First-principles data

| crystal | space group | system | functional | remark | result |
|---|---|---|---|---|---|
| HfO4Ti | P-1 | O monovacancy (V_O), site 2i at 0.29 0.04 0.38 | DD-RSH-CAM | further charges may be stable | (0/+) CTL below the CBM 1.58 eV |
| AlO6Y3 | Cmc21 | interstitial Y (Y_i) | HSE06 | - | (-/0) CTL below the CBM 0.64 eV |
| AgO4PZn | P21 | Zn on the Ag site (Zn_Ag), site 2a at 0.04 0 -0.0 | r2SCAN with HSE06 band edges | further charges may be stable | (-/+) CTL below the CBM 0.17 eV |
| O3SrTi | R-3c | interstitial Ti (Ti_i) | r2SCAN with HSE06 band edges | further charges may be stable; By its imaginary polar vibration the perfect crystal would distort at 0 K, and these numbers are for the undistorted form | (3+/4+) CTL below the CBM 0.64 eV |